| formula | symmetry | theory | share of the conduction edge's spins on one axis in r2SCAN [%] | overall share of the conduction edge's spins on one axis in r2SCAN [%] | valley splitting of the valence edge in r2SCAN [meV] |
|---|---|---|---|---|---|
| defect chalcopyrite CdIn2Te4 | I-4 | r2SCAN with spin-orbit coupling | 50 | 50 | 0.000 |